CdVF4 (#109), start: HSE06 / spin-polarised G0W0 from HSE06 (with PBE+U's spin-orbit coupling added) / band gap by G0W0 from HSE06 with spin-orbit coupling 3.43 eV / splitting of the conduction edge between the spins by G0W0 from HSE06 with spin-orbit coupling 0.13 eV / margin from the conduction edge up to the lowest empty d level by G0W0 from HSE06 with spin-orbit coupling 4.26 eV
MgFeO2 (#88), start: HSE06 / spin-polarised G0W0 from HSE06 (with PBEsol+U's spin-orbit coupling added) / band gap by G0W0 from HSE06 with spin-orbit coupling 3.12 eV / splitting of the conduction edge between the spins by G0W0 from HSE06 with spin-orbit coupling 0.00 eV / margin from the conduction edge up to the lowest empty d level by G0W0 from HSE06 with spin-orbit coupling 0.00 eV
CoMnFe4O8 (F-43m), start: HSE06 / spin-polarised G0W0 from HSE06 (with PBEsol+U's spin-orbit coupling added) / band gap by G0W0 from HSE06 with spin-orbit coupling 2.49 eV / splitting of the conduction edge between the spins by G0W0 from HSE06 with spin-orbit coupling 2.08 eV / margin from the conduction edge up to the lowest empty d level by G0W0 from HSE06 with spin-orbit coupling 0.00 eV
BeFe2(SO4)F4 (Amm2), start: HSE06 / spin-polarised G0W0 from HSE06 (with PBEsol+U's spin-orbit coupling added) / band gap by G0W0 from HSE06 with spin-orbit coupling 6.76 eV / splitting of the conduction edge between the spins by G0W0 from HSE06 with spin-orbit coupling 0.00 eV / margin from the conduction edge up to the lowest empty d level by G0W0 from HSE06 with spin-orbit coupling 0.00 eV
MnSiN2 (Pna21), start: HSE06 / spin-polarised G0W0 from HSE06 (with PBEsol+U's spin-orbit coupling added) / band gap by G0W0 from HSE06 with spin-orbit coupling 4.28 eV / splitting of the conduction edge between the spins by G0W0 from HSE06 with spin-orbit coupling 0.00 eV / margin from the conduction edge up to the lowest empty d level by G0W0 from HSE06 with spin-orbit coupling 0.51 eV